Calculated properties

Crystal & Space group & Theory & Remark & ΔH$_f$ [eV atom⁻¹] & experiment \\
\hline
HfTiN$_2$O & I4mm, No. 107 & RPA@r2SCAN & - & -2.06 & - \\
Pt-Ni compound Pt$_4$Ni$_5$ & I4/mmm, No. 139 & optPBE-vdW & doubtful: it includes the strain energy of another functional's geometry & -0.04 & - \\
hafnium zirconium lead arsenide (HfZr$_3$Pb$_2$As$_2$) & P$\bar{6}$m2, No. 187 & mBEEF & doubtful: it includes the strain energy of another functional's geometry & -0.73 & - \\
lutetium hafnium nitride (Lu$_3$HfN$_4$) & Cmmm, No. 65 & HSE & doubtful: it includes the strain energy of another functional's geometry & -1.95 & - \\
CdInAsS & R3m, No. 160 & r²SCAN & - & -0.59 & - \\
Ba$_{10}$N$_4$SeS$_3$ & P1, No. 1 & r²SCAN & - & -1.33 & - \\
Ta2Zn3Al3 & Pmmm & AM05 & doubtful: it includes the strain energy of another functional's geometry & -0.24 & - \\
MnS2 & P42/mnm & GGA-PBEsol & - & -0.47 & MnS2 (hauserite, Pa-3): formation enthalpy = -223.8 kJ/mol, or -0.7732 eV/atom (298.15 K) \\
cobalt phosphosulphide & Pca2$_1$, No. 29 & PET-OMat-S (machine-learned potential) & - & -0.58 & - \\
cesium gallium bromide (CsGaBr$_6$) & P1, No. 1 & GGA-PBEsol & - & -1.09 & - \\
cesium aluminum sulfide (CsAlS$_2$) & C2/c, No. 15 & r²SCAN & - & -1.57 & - \\
HfZrV$_2$C$_2$N$_2$ & C2/m, No. 12 & r²SCAN & - & -1.09 & - \\
Ca5CrSe6 & C2/m & MACE-MPA-0 (machine-learned potential) & - & -1.71 & - \\
lead manganese fluoride (PbMn$_2$F$_6$) & P$\bar{3}$1m, No. 162 & HSE & - & -2.75 & - \\
Ir-Pd-Ni compound Ir$_3$PdNi$_4$ & Pmm2, No. 25 & HSE & doubtful: it includes the strain energy of another functional's geometry & 0.18 & - \\
gallium aluminum phosphide (Ga$_5$Al$_3$P$_8$) & Amm2, No. 38 & PET-OMAD-S (machine-learned potential) & - & -0.46 & - \\
CsNaBi$_2$Ti$_4$O$_{12}$ & Amm2, No. 38 & r²SCAN & - & -2.63 & - \\
HfTi$_4$Se$_5$Te$_5$ & P3m1, No. 156 & r2SCAN+rVV10 & - & -1.08 & - \\
manganese cobalt bismuth sulfide (MnCo$_2$Bi$_3$S$_6$) & C2/m, No. 12 & AM05 & doubtful: it includes the strain energy of another functional's geometry & -0.33 & - \\
Nb2Ru3 & I4/mmm & DFT-LDA & doubtful: it includes the strain energy of another functional's geometry & -0.07 & - \\
CrNi6Pb & P4/mmm & MACE-MPA-0 (machine-learned potential) & - & 0.08 & - \\
calcium zirconium oxide (Ca$_4$Zr$_4$O$_{11}$) & Amm2, No. 38 & WC & doubtful: it includes the strain energy of another functional's geometry & -3.28 & - \\
KNaMgCdBi$_2$ & Pmm2, No. 25 & HSE & - & -0.45 & - \\
KBrCl$_6$ & C2/m, No. 12 & PET-MAD-S 1.6 (machine-learned potential) & - & -0.67 & - \\
SnIn$_2$GeP$_4$ & Fmm2, No. 42 & DFT-LDA & doubtful: it includes the strain energy of another functional's geometry & -0.01 & - \\
Ti$_2$Br$_5$Cl & Amm2, No. 38 & r²SCAN & doubtful: it includes the strain energy of another functional's geometry & -1.64 & - \\
Fe4NiAl5 & P4/mmm & WC & doubtful: it includes the strain energy of another functional's geometry & -0.43 & - \\
LaPt4Ag & F-43m & PET-OMat-S (machine-learned potential) & - & -0.74 & - \\
ZnGeO3 & R32 & rMS-RPBEl & - & -1.34 & - \\
IrNiCu2 & C2/m & GGA-PBEsol & - & 0.06 & - \\
InGa6As7 & R3m & GGA-PBEsol & - & -0.28 & - \\
Ta-Ni-Co compound TaNiCo$_2$ & P4/mmm, No. 123 & PET-OMat-S (machine-learned potential) & - & -0.29 & - \\